Calculated properties

Formula	Symmetry	Case	Functional	Result	experiment
GaSc3AlN5	No. 160	-	DFT (PBE)	orientationally averaged effective hole mass (harmonic average) 0.642 mₑ	-
AgLiNb2O6	No. 146	-	SevenNet-0 (machine-learned potential)	formation energy per atom -2.1 eV per atom	-
hexagonal Li3Sb	P63/mmc	at 1.5 GPa	DFT (PBEsol)	lowest Γ-point phonon frequency excluding acoustic modes (imaginary reported as negative) 56.27 cm-1; average ε∞ 8.333	-
AuIn	P4/mmm	started as Cmmm	DFT (PBE)	formation energy per atom -0.1 eV per atom	AuIn (phase not stated): formation enthalpy -10.8 kcal/mol (298.15 K)